At the PBEsol ΔSCF on HSE06 geometries level, an O atom (bonded to 2 Si at 1.69 to 1.73 Å and 1 Al at 1.92 Å; 5.0 Å from the defect's centre; 2.6 Å into the amorphous SiO2 from the interface) at an O vacancy (charge +2; 0.5 Å into the amorphous Al2O3 from the interface) in a stack of a-Al₂O₃ on a-SiO₂ (remark: atoms' shifts narrowly missed their lab check; one small model of the interface; includes a wider rearrangement of the stack; includes this model's interface dipole) shows an O 1s binding energy shift relative to the average inside the defect-free amorphous Al₂O₃ of 2.74 eV, an O 1s core-level shift in the initial-state approximation, relative to the average for atoms inside the amorphous Al₂O₃ in the absence of the defect of 2.46 eV and a core-hole relaxation contribution to the O 1s chemical shift vs. the defect-free a-Al₂O₃ interior average of 0.28 eV.
According to HSE06 ΔSCF on r2SCAN geometries, an O atom (neighbours Zn at 1.91 Å (which has 4 O), In at 2.12 Å (5 O), In at 2.13 Å (6 O), In at 2.52 Å (4 O); 3.52 Å from the defect) at an O vacancy holding one H (charge -1; as H on metal; the missing O was bonded to 3 In; nearest metals In at 2.1 Å, In at 2.2 Å, In at 2.3 Å, Zn at 3.1 Å and Zn at 3.2 Å) in indium zinc oxide (amorphous, 1 In per 1 Zn) (remark: not checked against measurements; a learned potential made the glass; it may ionize in a larger cell; metals trap two of the electrons, and in HSE06 such forms are almost never as stable as charge +1; without the cell's charged background, about 0.2 eV higher per unit of positive charge) has a ΔBE(O 1s) relative to the O mean in the defect-free film of -0.37 eV.